## Zn_Al near the a-Al2O3/a-InGaZnO4 interface, 5.0 Å into the amorphous Al2O3 from interface 1, at a site bonded to 5 O, Fermi level at the VBM of amorphous InGaZnO4, against hcp Zn and fcc Al
HISS results
remark: one site in one model; a hybrid's energy for a metal is a doubtful reference; not checked against measurements
formation energy (charge +1): 5.55 eV
formation energy (charge 0): 6.27 eV

## SiI2CH2CHCH2 adsorbed on Co/Si-terminated CoSi2(110)
RPBE//rev-vdW-DF2 results
remark: the same calculation in rev-vdW-DF2 missed its lab check; some starts fell apart, so it may be short-lived
formation energy (against CH4(g), SiH4(g), HI(g) and H2(g)): 1.12 eV

## H interstitial near the nitrided SiO2–4H-SiC(11-20) interface, 4.9 Å into the amorphous SiO2 from interface 2, bonded to 1 O at charge +1, bonded to 1 Si at charge -1, Fermi level at the VBM of 4H-SiC, against H2 molecules
hybrid DFT (HSE06) results
remark: one site in one model; not checked against measurements
formation energy (charge +1): -0.33 eV
formation energy (charge 0): 2.37 eV

## SiHCl2/Rh(100)
r²SCAN+rVV10//rev-vdW-DF2 results
remark: the same calculation in rev-vdW-DF2 missed its lab check
formation energy (against HCl(g), SiH4(g) and H2(g)): -3.96 eV

## CH2 adsorbed on the (0001) surface of ruthenium precovered with 2.9 tmm per nm², 1.02 nm² cell, tmm: trimethylenemethane
rev-vdW-DF2 results
remark: this method missed its lab check on clean surfaces
formation energy (against CH4(g) and H2(g)): 0.81 eV
change in adsorption energy from the clean surface (positive if weaker): 0.40 eV

## near-interface oxygen vacancy in a-La2O3/a-SiO2, 2.4 Å into the amorphous La2O3 from interface 1, at a site bonded to 3 La, Fermi level at the VBM of amorphous La2O3, against O2 molecules
hybrid DFT (HSE06) results
remark: one site in one model; not checked against measurements
formation energy (charge +1): 1.76 eV
formation energy (charge 0): 5.63 eV
formation energy (charge -1): 9.95 eV

## interstitial H near the interface of Al2O3 on cation-terminated In0.5Ga0.5As(001), 7.3 Å into the In0.5Ga0.5As from interface 1, the upper cation-terminated (001) face of In0.5Ga0.5As against Al2O3, bonded to 1 As at charge +1, bonded to 1 Ga at charge -1, Fermi level at the VBM of In0.5Ga0.5As, against H2 molecules
hybrid DFT (HSE06) results
remark: one site in one model; not checked against measurements
formation energy (charge +1): 0.66 eV
formation energy (charge 0): 1.73 eV
formation energy (charge -1): 2.17 eV

## SiI on Si-terminated HfSi(210) (b < c < a setting)
optB88-vdW//rev-vdW-DF2 results
remark: the same calculation in rev-vdW-DF2 missed its lab check; some starts fell apart, so it may be short-lived
formation energy (against SiH4(g), HI(g) and H2(g)): -1.52 eV

## HCO adsorbed on Mo(321) precovered with 1.2 C6H6 per nm², 1.67 nm² cell
RPBE//rev-vdW-DF2 results
remark: the same calculation in rev-vdW-DF2 missed its lab check on clean surfaces
formation energy (against CH4(g), H2O(g) and H2(g)): 0.89 eV

## missing In atom near the HfO2/InAs(001) interface, In-terminated on the InAs side, 1.0 Å into the InAs from interface 2, the lower cation-terminated (001) face of InAs against HfO2, at a site bonded to 2 As + 2 O, Fermi level at the VBM of InAs, against tetragonal In
hybrid DFT (HSE06) results
remark: one site in one model; includes a wider rearrangement of the stack; a hybrid's energy for a metal is a doubtful reference; not checked against measurements
formation energy (charge -2): 4.48 eV
formation energy (charge -3): 5.04 eV

## an O vacancy in amorphous In-W oxide (In:W = 14:1), mean over sites, Fermi level at the conduction band minimum, against ½O2
DD-PBE0 results
remark: a learned potential made the glass; not checked against measurements; single trapped electrons weren't searched, and may be lower in hybrids; some of its traps are shallow in r2SCAN, and may ionise in a larger cell; at some sites another trap is over 1 eV lower
formation energy (charge 0): 3.39 eV

## atomic Al adsorbed on Al/Ir-terminated IrAl(110) precovered with 7.8 Cl per nm², 1.02 nm² cell
RPBE//rev-vdW-DF2 results
remark: the same calculation in rev-vdW-DF2 missed its lab check on clean surfaces; the surface itself rearranges; the layer rearranges into a higher form than its reference, and a lower one may exist; an adsorbed state may be short-lived
formation energy (against Al(s)): 1.26 eV
change in adsorption energy from the clean surface (positive if weaker): 1.93 eV

## CH3CC adsorbed on Si-terminated MnP-type RhSi(011) (axes b < a < c) precovered with 15.2 Si per nm², 1.58 nm² cell
rev-vdW-DF2 results
remark: this method missed its lab check on clean surfaces
formation energy (against CH4(g) and H2(g)): 3.32 eV
change in adsorption energy from the clean surface (positive if weaker): -0.32 eV

## atomic H adsorbed on Al/Ni-terminated NiAl(110) precovered with 14.9 H per nm², 0.94 nm² cell
r²SCAN+rVV10//rev-vdW-DF2 results
remark: the same calculation in rev-vdW-DF2 missed its lab check on clean surfaces; the layer rearranges into a higher form than its reference, and a lower one may exist
formation energy (against H2(g)): -0.22 eV
change in adsorption energy from the clean surface (positive if weaker): 0.23 eV

## self-trapped holes (a peroxide at charge +2) in amorphous Ga-Zn oxide (Ga:Zn = 1:5), on atoms within a few Å of an O site at the top of the valence band, originally bonded to Ga at 1.89 Å, Zn at 2.02 Å, Zn at 2.08 Å, Zn at 2.16 Å, Fermi level at the conduction band minimum, against the perfect film
HSE06 (relaxed in HSE06) results
remark: a learned potential made the glass; not checked against measurements, and a related check on crystals missed; one site in one model
formation energy (charge +2): 3.03 eV

## interstitial Cl in amorphous In-Ga-Zn-O with an In:Ga:Zn atomic ratio of 3:2:1, mean over sites, Fermi level at the conduction band minimum, against ½Cl2
HSE06 (relaxed in HSE06) results
remark: a learned potential made the glass; not checked against measurements
formation energy (charge -1): -0.58 eV

## chlorine substituting for oxygen in amorphous indium gallium zinc oxide (In:Ga:Zn = 1:4:1), at an O site originally bonded to Ga at 1.85 Å, Ga at 1.90 Å, Ga at 2.13 Å, Zn at 2.20 Å, Fermi level at the conduction band minimum, against ½Cl2 and ½O2
hybrid DFT (HSE06) results
remark: a learned potential made the glass; not checked against measurements; one site in one model
formation energy (charge +1): 2.96 eV
formation energy (charge -1): 3.27 eV

## OH/Ir(100)
r²SCAN+rVV10//rev-vdW-DF2 results
remark: the same calculation in rev-vdW-DF2 missed its lab check
formation energy (against H2O(g) and H2(g)): -0.50 eV

## NH2 adsorbate on the Al/Ru-terminated RuAl(110) facet
r²SCAN+rVV10//rev-vdW-DF2 results
remark: the same calculation in rev-vdW-DF2 missed its lab check; the slab's lower magnetic state isn't used
formation energy (against NH3(g) and H2(g)): -0.73 eV

## SiH3SiHSiH3 on Si-terminated TaSi2(10-12) with 7.9 preadsorbed CH3 per nm², 1.53 nm² cell
rev-vdW-DF2 results
remark: this method missed its lab check on clean surfaces; the surface itself rearranges; the layer rearranges into a higher form than its reference, and a lower one may exist; an adsorbed state may be short-lived; the layer has a lower arrangement that the search missed
formation energy (against SiH4(g) and H2(g)): 0.11 eV

## nitrogen vacancy near the Si2N2O/Si(001) interface, 1.4 Å into the amorphous Si2N2O from interface 1, at a site bonded to 3 Si, Fermi level at the VBM of Si, against N2 molecules
HISS results
remark: one site in one model; not checked against measurements
formation energy (charge +1): 1.82 eV
formation energy (charge 0): 3.82 eV

## SiH3SiHSiH3 on I-covered, Si-terminated TiSi2(111) (C54 phase, I coverage 5.9 nm⁻²), 1.36 nm² cell
RPBE//rev-vdW-DF2 results
remark: the same calculation in rev-vdW-DF2 missed its lab check on clean surfaces; the surface itself rearranges; the layer rearranges into a higher form than its reference, and a lower one may exist; the layer has a lower arrangement that the search missed
formation energy (against SiH4(g) and H2(g)): 1.74 eV
change in adsorption energy from the clean surface (positive if weaker): 1.48 eV

## SiH2C(CH3)(NCH3)2–NiSi(010) adsorption system (nickel/silicon surface termination, Miller indices in the b < a < c setting)
rev-vdW-DF2 results
remark: this method missed its lab check
formation energy (against CH4(g), NH3(g), SiH4(g) and H2(g)): 1.92 eV

## an O vacancy near the interface of Hf0.5Zr0.5O2/SiO2 on Si(001), 0.6 Å into the amorphous SiO2 from interface 2, the first interface of SiO2 with Hf0.5Zr0.5O2, at a site bonded to 2 Si, Fermi level at the VBM of Si, against O2 molecules
DFT (r2SCAN) results
remark: one site in one model; not checked against measurements
formation energy (charge 0): 5.40 eV